First-principles data

Task: estimate the mBEEF result for rhombohedral NbVRu3Sn2 [R3m, rhombohedral] (remark: doubtful: it includes the strain energy of another functional's geometry).
Answer: formation energy per atom -0.4 eV atom⁻¹

Task: estimate the DFT (r2SCAN) result for orthorhombic In4AlN2Sb3 [Imm2, orthorhombic] (remark: doubtful).
Answer: formation energy per atom 0.0 eV atom⁻¹

Task: estimate the DFT (PBEsol) result for orthorhombic Au2HgSnS2Te2 [Fmm2, orthorhombic].
Answer: formation energy per atom -0.1 eV atom⁻¹

Q: What does r²SCAN+SOC give for orthorhombic HfTiNb2Si4 [Pmmm, orthorhombic]?
A: The formation energy per atom is -0.4 eV atom⁻¹.

Q: What does MACE-MPA-0 (machine-learned potential) give for a 2D form of ordered W0.5Mo0.5S2?
A: The formation energy per atom is -0.9 eV atom⁻¹.

Task: estimate the SOGGA11 result for tetragonal Nb5Ta4Co [P4/mmm, tetragonal] (remark: doubtful: it includes the strain energy of another functional's geometry).
Answer: formation energy per atom 0.0 eV atom⁻¹

Q: What does DFT (PBEsol) give for monoclinic Al2Si2O7 [P21/c, monoclinic]?
A: The formation energy per atom is -3.0 eV atom⁻¹.
In the lab, Al2Si2O7 (metakaolinite) shows a formation enthalpy of -792.7 kcal/mol (298 K).

Q: What does SCAN+rVV10 give for monoclinic SnPtSe4 [C2/m, monoclinic]?
A: The formation energy per atom is -0.4 eV atom⁻¹.